We ran PBEsol on Ti incorporated on the Y sublattice (Ti_Y) in tetragonal LaYRu2Si2 (space group P4mm) (1/4 substitution) and found that its ΔE_sub is 0.98 eV.
We ran HSE06 on rhombohedral Zn3Ga2Se6 (space group R3) and found that its calculated largest energy gap near the Fermi level is 2.229 eV and its calculated energy gap between occupied and unoccupied states is 2.229 eV.
We ran r²SCAN+rVV10 on the (110) surface of Ag2HgGeSe2Te2 (space group Fmm2) (12.3 Å film) (remark: doubtful: the cells may differ in a second way, such as a distortion that only some of them made, so their differences needn't come from the stated change) and found that its specific surface energy is 0.46 J m-2.
We ran BEEF-vdW on a neutral native vanadium interstitial in monoclinic VNi2Te3 (space group P21/m) (relative to the pure elements, supercell of 24 atoms) (remark: doubtful: it includes the strain energy of another functional's geometry) and found that its energy of formation is 0.15 eV.
When a sheet of Sn2GeSe6 (space group C2/m) (1 layer) is calculated with r²SCAN+D3(BJ), the mean nearest-neighbor separation is 2.629 angstrom, the geometric thickness (center to center of the outermost atoms) is 3.206 angstrom, the a-axis length is 3.745 angstrom and the b is 19.48 angstrom.
We ran CHGNet 0.3.0 (machine-learned potential) on the (11-20) face of trigonal InAlAsSb (space group P3m1) (film thickness 8.6 Å) and found that its specific surface energy is 0.21 J m-2.
When Na incorporated on the Ba sublattice (Na_Ba) in cubic perovskite barium zirconate (1/8 substitution) is calculated with PET-MAD-S 1.6+D3(BJ) (machine-learned potential), the ΔE_sub is 4.08 eV.
When cubic Rb2MgCdF6 (space group Fm-3m) is calculated with r²SCAN+D3(BJ)-ATM (remark: doubtful), the harmonic average of the effective mass of holes over crystal directions is 6.830 mₑ.
When As incorporated on the Sb sublattice (As_Sb) (site 4 of 4) in rhombohedral InGa5Sb6 (space group R3) (1/24 substitution) is calculated with r2SCAN, the a-axis length is 7.544 angstrom, the length of lattice vector c is 21.56 angstrom, the average nearest-neighbor distance at the 4-coordinate dopant site is 2.537 angstrom and the relative change in volume per atom is -0.919 %.
We ran r²SCAN+rVV10 on Sb incorporated on the vanadium sublattice (Sb_V) in trigonal VPt2S6 (space group P-3m1) (1/4 substitution) and found that its N(E) within ~0.4 eV of EF is 0.262 states/eV per atom, its spin polarization near EF is 48.82 %, its net magnetic moment of the simulation cell (spin only) is 3.915 Bohr magnetons and its largest local magnetic moment (spin contribution) is 1.378 Bohr magnetons.
We ran PBEsol on hexagonal HfFePd6 (space group P63/mmc) and found that its N(E) within ~0.4 eV of EF is 0.610 states/eV per atom, its spin polarization near EF is -28.07 % and its largest local magnetic moment (spin contribution) is 3.393 Bohr magnetons.
We ran r²SCAN+D3(BJ) on monoclinic Cd2Sn2PSb3 (space group C2) (remark: doubtful: it includes the strain energy of another functional's geometry) and found that its heat of formation is -0.06 eV per atom.
When orthorhombic CaIrGa4 (space group Pmma) is calculated with TM, the N(E) within ~0.4 eV of EF is 0.256 states/eV per atom.
When K incorporated on the Sr sublattice (K_Sr) in monoclinic SrPt3P (space group C2/m) (1/6 substitution) is calculated with HSE06 (remark: doubtful: the cells may differ in a second way, such as a distortion that only some of them made, so their differences needn't come from the stated change), the N(E) within ~0.4 eV of EF is 0.204 states/eV per atom.
When a sheet of rhombohedral Li2SeI6 (space group R-3) (3L) is calculated with PBEsol+D3(BJ), the E_vac − E_CBM is 4.49 eV.
We ran HSE06 on tetragonal CaCuAs (space group I41md) (remark: doubtful: it includes the strain energy of another functional's geometry) and found that its heat of formation is -0.86 eV per atom.
When a neutral Nb vacancy (site 1 of 2) in Nb3V2N5 (space group P-6m2) (40-atom cell, from the pure elements) is calculated with PET-OMat-S (machine-learned potential), the energy of formation is 3.12 eV.
When a neutral native Sb interstitial (Sb_i) in tetragonal Sr2Pd4P3Sb (space group P-4m2) (relative to the pure elements, supercell of 30 atoms) is calculated with PBEsol, the energy of formation is 1.03 eV.
We ran PBEsol on rhombohedral Sc4NiCu2Ga (space group R-3m) and found that its N(E) within ~0.4 eV of EF is 0.724 states/eV per atom.
When Ta incorporated on the Cu sublattice (Ta_Cu) in θ-Al2Cu (space group I4/mcm) (12.5% Ta substitution) is calculated with LDA, the N(E) within ~0.4 eV of EF is 0.383 states/eV per atom.
We ran PBEsol on a neutral Al vacancy in Mg3CuAl3Ge2 (space group P31m) (27-atom cell, from the pure elements) and found that its energy of formation is 0.90 eV.
We ran PET-MAD-S 1.6+D3(BJ) (machine-learned potential) on monoclinic Be2Zn2TeSe3 (space group Pm) and found that its arithmetic mean of the Voigt and Reuss shear moduli is 36.86 GPa, its aggregate Young's modulus Y (VRH) is 92.94 GPa, its largest normal-mode wavenumber at the simulation cell's Brillouin-zone center is 506.5 cm-1, its mixing energy relative to BeZnTe2 and BeZnSe2 in the Pmc21 structure is 34.67 meV/atom, its ν_VRH is 0.261 and its polycrystalline P-wave velocity is 4.718 km s⁻¹.
We ran PBEsol on a neutral Zn vacancy in ScZnIn2 (space group Cmcm) (32-atom cell, from the pure elements) and found that its energy of formation is 0.78 eV.
When the (10-10) face of hexagonal La3RhAl3Ge2 (space group P-62m) (film thickness 18.7 Å) is calculated with HSE06 (remark: doubtful: it includes the strain energy of another functional's geometry), the specific surface energy is 1.02 J m-2.
We ran vdW-DF-cx on Fe incorporated on the Ru sublattice (Fe_Ru) (4-fold site) in hexagonal MgRu6As4 (space group P-6m2) (1/18 substitution) (remark: doubtful: it includes the strain energy of another functional's geometry) and found that its ΔE_sub is 0.18 eV.
When CaMgGe (space group Pnma) is calculated with HSE06, the atomic volume is 23.3 A^3/atom.
When Pb incorporated on the Al sublattice (Pb_Al) in tetragonal TaFe2Al (space group P4/mmm) (1/8 substitution) is calculated with MS1 (remark: doubtful: it includes the strain energy of another functional's geometry), the ΔE_sub is 3.71 eV.
We ran HSE06 on a sheet of ScPS4 and found that its a-axis length is 6.239 angstrom, its b is 6.534 angstrom and its geometric thickness (center to center of the outermost atoms) is 4.867 angstrom.
We ran WC on tetragonal Sc3PdGa2 (space group P4/mmm) and found that its N(E) within ~0.4 eV of EF is 0.597 states/eV per atom.
We ran PBEsol on tetragonal Ir3Ni (space group P4/mmm) and found that its heat of formation is 0.02 eV per atom.
When the (11-20) face of rhombohedral Co2AgCu (space group R-3m) (film thickness 5.2 Å) is calculated with PBEsol, the workfunction is 4.45 eV.
When Rb substituting for K (site 2 of 2) in K2CaHfSe4 (space group P2/m) (1 in 8) is calculated with optB88-vdW (remark: doubtful: it includes the strain energy of another functional's geometry), the ΔE_sub is 0.20 eV.